Calculated properties

hydroxylated α-cristobalite SiO2(101) (single silanols, 4.9 OH/nm²), Zr atom (in C6H17N3Zr; bonded to 3 N, and to 2 O of the surface) of the adsorbed product of the step O-Zr(NMe2)3* + H → O-Zr(NMe2)2(NMeCH2)* + H2 (earlier: Zr(NMe2)4 binds at O-H and loses NMe2 as HNMe2), areal coverage of 0.61 per square nanometer by HSE06 ΔSCF on r2SCAN+rVV10 geometries (remark: not checked against measurements; the product may have lower forms; less sure for a transition metal in a compound) -> ΔEB(Zr 3d5/2) vs. Zr bonded to 4 N in the free Zr(NMe2)4 molecule 0.32 eV
gaseous Nb(NMe2), name: (dimethylamido)niobium by G0W0@ωB97X-D3(BJ)//ωB97X-D3(BJ) (remark: not checked against measurements) -> electron binding energy of occupied level 1, numbered downward from the highest with degenerate levels taken together 6.5 eV, electron binding energy of occupied level 2, numbered downward from the highest with degenerate levels taken together 6.5 eV, electron binding energy of occupied level 3, numbered downward from the highest with degenerate levels taken together 8.6 eV, electron binding energy of occupied level 4, numbered downward from the highest with degenerate levels taken together 11.3 eV, electron binding energy of occupied level 5, numbered downward from the highest with degenerate levels taken together 13.0 eV, electron binding energy of occupied level 6, numbered downward from the highest with degenerate levels taken together 13.8 eV